[r²SCAN] Ca2Ir2Si [C2/c], (11-1) surface, ending in Ca over Si: surface formation energy = 1.08 J m⁻²